δ2-MoN, at 5 GPa by DFT-PBE (remark: without LO-TO splitting) => ω_max(Γ) 623 cm⁻¹